Computed values

| compound | space group | functional | theoretical energy band gap [eV] |
|---|---|---|---|
| Ba2AgAuAs2 | P-3m1 | hybrid DFT (HSE06) | 0.00 |